First-principles data

Cd6S3TeSe2 in P31m, no. 157 was studied in PET-OMat-S (machine-learned potential), where its cell volume per atom equals 29.0 Å³ per atom.